## F-43m GaP(110) on Pbca HfO2(010)
r²SCAN+rVV10 with HSE06 band edges results
valence band offset (film relative to the substrate): 3.49 eV
conduction band offset (film relative to the substrate): -0.309 eV

## AlGa3N4(010) [Cm] [wurtzite (11-20)] deposited on TaVO5(100) [Pnma]
r²SCAN+rVV10 results
ideal work of separation (W_sep): 0.751 J/m²
shortest interatomic distance across the interface: 1.81 Å
interface dipole potential: -0.764 eV

## YPtSb(110) [F-43m] on a SrN2O6(110) [Pa-3] substrate
r²SCAN+rVV10 with HSE06 band edges results
valence band offset (film relative to the substrate): 5.26 eV
conduction band offset (film relative to the substrate): 0.125 eV

## HfO2(10-1) [P21/c] on a ScAlN2(110) [Pmc21] [wurtzite (10-10)] substrate
r²SCAN+rVV10 with HSE06 band edges results
valence band offset (film relative to the substrate): -1.39 eV
conduction band offset (film relative to the substrate): 0.0662 eV

## P-4m2 AlInAs2(100) [zincblende (110)] on P3121 GeO2(10-11)
r²SCAN+rVV10 results
shortest interatomic distance across the interface: 1.74 Å

## Cr2AlC(10-10) [P63/mmc] deposited on CdZnTe2(100) [P-4m2] [zincblende (110)]
r²SCAN+rVV10 results
shortest interatomic distance across the interface: 2.37 Å
interface dipole potential: 0.0538 eV

## HfO2(100) [Pca21] deposited on BaSe(100) [Fm-3m]
r²SCAN+rVV10 results
ideal work of separation (W_sep): 0.871 J/m²
shortest interatomic distance across the interface: 2.55 Å
interface dipole potential: 1.65 eV

## AlP(110) [F-43m] deposited on SrHCl(101) [P4/nmm]
r²SCAN+rVV10 results
ideal work of separation (W_sep): 0.818 J/m²
shortest interatomic distance across the interface: 1.68 Å
interface dipole potential: 0.966 eV